DFT results

Calculations on tetragonal ordered Hg₁.₅Cd₁.₅Sb₂ (space group P-42m, tetragonal) (pressure: 6 GPa) with SCAN (remark: doubtful) yield a DOS near EF (about ±0.2 eV) of 0.273 states/eV per atom.
Calculations on tetragonal Sr₂RuNbO₆ (space group P4/mmm, tetragonal) (+2% axial strain along [110] at fixed cross-section) with DFT-PBE yield a DOS near EF (about ±0.2 eV) of 0.250 states/eV per atom, a maximum local spin moment of 0.908 μ_B, a strain energy of 4.026 meV/atom and a uniaxial stress σ (positive in tension) of 5.289 GPa.
Calculations on trigonal PtNiAl₃ (space group P3m1, trigonal) (+3% (0001) biaxial strain) with DFT-r2SCAN yield a DOS near EF (about ±0.2 eV) of 0.211 states/eV per atom.
Calculations on rammelsbergite (NiAs2) (space group Pnnm) (+2.4% biaxial strain in the (001) plane, other dimensions held) with DFT-PBE yield a DOS near EF (about ±0.2 eV) of 0.441 states/eV per atom, a strain energy of 15.22 meV/atom and a ⟨σ∥⟩ (tension positive) of 5.731 GPa.
Calculations on orthorhombic ZrWSi (space group Ima2, orthorhombic) with DFT-PBE yield a DOS near EF (about ±0.2 eV) of 0.540 states/eV per atom.
With r2SCAN+D3(BJ), we obtain for Zr3Ag3Au2 (space group Pmm2) a DOS near EF (about ±0.2 eV) of 0.549 states/eV per atom.
With DFT-PBE, we obtain for monoclinic WP₂ (space group C2/m, monoclinic) (pressure: 3 GPa) a DOS near EF (about ±0.2 eV) of 0.283 states/eV per atom.
Calculations on ScAuGa (space group P63mc) (-0.8% biaxial strain in the (0001) plane) with AM05 yield a DOS near EF (about ±0.2 eV) of 0.674 states/eV per atom.